Calculated properties

potassium thallium chloride KTlCl₂ (R3m) by mBEEF (remark: doubtful) => mh* (harmonic average over directions) 1.817 m0
Ga₅P₂As₂Sb (Cm) by DFT-PBEsol => mh* (harmonic average over directions) 0.104 m0
Ba2MgBi2 (Ibam) by vdW-DF2 (remark: doubtful) => mh* (harmonic average over directions) 0.330 m0
ordered Ga₂Te₂.₅Se₀.₅ (P1) by DFT-PBEsol => mh* (harmonic average over directions) 0.216 m0, energy of mixing ΔE_mix (reference states: Ga₂Se₃ and Ga₂Te₃, both in space group Cc) 5.117 meV atom⁻¹
vanadium cadmium iodide VCdI₄ (C2/m) by rVV10 => mh* (harmonic average over directions) 1.785 m0, Hill shear modulus 10.58 GPa, aggregate Young's modulus Y (VRH) 27.38 GPa, largest on-site spin moment 2.707 μB, Poisson's ratio (Voigt–Reuss–Hill average) 0.294
MgZn₃Cd₂S₄Se₂ (P1) by DFT-PBEsol => mh* (harmonic average over directions) 0.376 m0, median optical transition energy 5.631 eV, energy of mixing ΔE_mix (reference states: Mg₂CdS₂Se and Zn₂CdS₂Se, both in space group Cmc21) 3.541 meV atom⁻¹
Se₂PtS₆ (C2/m) by r2SCAN+D3(BJ) (remark: doubtful) => mh* (harmonic average over directions) 0.759 m0
Ge₂Bi₃SbTe₈ (Cm) by r2SCAN+rVV10 => mh* (harmonic average over directions) 0.406 m0
CsAg₂BrCl₂ (Cmcm) by rev-vdW-DF2 => mh* (harmonic average over directions) 1.459 m0
potassium technetium oxide KTcO₃ (P2₁/m) by DFT-r2SCAN (remark: doubtful) => mh* (harmonic average over directions) 5.283 m0
La3ScH4I8 (Imm2) by DFT (LDA) => mh* (harmonic average over directions) 2.270 m0
Ca2WO5 (C2) by DFT-r2SCAN (remark: doubtful) => mh* (harmonic average over directions) 2.442 m0
Cd4ZnSe5 (I-4) by DFT-PBEsol => mh* (harmonic average over directions) 0.148 m0
LuOF (lutetium oxyfluoride) (R3̄m) by DFT-HSE06 => mh* (harmonic average over directions) 3.181 m0
MgGa2HfO6 (R3) by DFT-PBEsol (remark: doubtful) => mh* (harmonic average over directions) 2.287 m0
ZnGa₂Se₃Te (C2) by vdW-DF-cx => mh* (harmonic average over directions) 0.272 m0